DFT results

crystal & space group & system & theory & ionization energy [eV] \\
\hline
orthorhombic SnCa$_{2}$Se$_{4}$ & Pbam & (010)-oriented surface, 5.8 Å film & DFT-PBEsol & 5.2 \\
orthorhombic Hg$_{3}$CdMgTe$_{5}$ & Imm2 & (010)-oriented surface, 9.2 Å film & DFT (r2SCAN) & 5.4 \\